Simulation summary

compound & space group & case & method & remark & result & measured \\
\hline
TiMo2B2 & #127 & (201) facet, slab: large & BEEF-vdW, on RPBE's structures & - & ΔE_ads of C* (DFT, BEEF-vdW) 1.57 eV; ΔE_ads of O* (DFT, BEEF-vdW) -1.77 eV; difference in adsorption energies ΔE_ads(C) − ΔE_ads(O) at the BEEF-vdW level 3.34 eV & - \\
bismuth(III) oxide & #199 & - & r²SCAN & - & ρ_calc 8.55 g/cc; energy relative to competing phases 94 meV atom⁻¹; cohesion energy 3.81 eV/atom & Bi2O3 (P21/c): cohesive energy = 1735.6 kJ/mol (298 K, enthalpy of atomisation at 298.15 K); Bi2O3 (bismite, P21/c): density = 9200 kg/m³ (298 K) \\
PbLaBi10OSe8 & #8 & - & r²SCAN+rVV10 & - & V/N 30.1 A^3/atom & - \\
WSi2O6 & #15 & - & r²SCAN+U & - & G 57 GPa; elastic modulus (E) 146 GPa & - \\
CaYAlGeO6 & #73 & - & HSE06 & - & computed minimum direct energy gap 5.45 eV; computed SOC-corrected band gap 5.43 eV & - \\
AgAlGeS4 & #82 & - & HSE06 & - & ΔHf -0.68 eV/atom & - \\
Ca2C3H3Br4 & #147 & - & r²SCAN & - & V/N 21.0 A^3/atom & - \\
VW & #74 & - & r²SCAN & - & K0 254 GPa & - \\
NaCl-type lanthanum antimonide & - & - & r²SCAN+D4 & - & magnetic moment 0.00 Bohr magnetons per atom & - \\
Hf4ZnPb2C2 & #160 & - & r²SCAN & - & V/N 19.4 A^3/atom & - \\
Cs2RuIr3SiAs3 & #1 & - & r²SCAN & with spin-orbit coupling & energy relative to competing phases 43 meV atom⁻¹ & - \\
Mg3Zn12SnSe16 & #217 & - & r²SCANh & - & V/N 24.2 A^3/atom & - \\
Li2Nd2Ge3 & #63 & - & r²SCAN & - & ρ_calc 6.00 g/cc; energy relative to competing phases -7 meV atom⁻¹; total DOS at the Fermi energy 0.17 per eV per atom & - \\
Mg2PN3 & #36 & (100) facet & r²SCAN & on (100), next to Mg and N & kinetic barrier to dissociative adsorption of H2 gas with the r2SCAN meta-GGA 0 eV; Ea(H2* dissociation, r2SCAN) 0.13 eV; r2SCAN TS energy for H2 dissociation relative to the gas-phase molecule and clean surface 0.00 eV; r2SCAN dissociative adsorption energy of H2 (adjacent fragments) -0.46 eV & - \\
K2MgTiO4 & Pca21 & - & HSE06 & - & computed minimum direct energy gap 5.85 eV & - \\
Cs6Pt5 & #148 & (02-21) facet & r²SCAN & - & electron work function 1.48 eV & - \\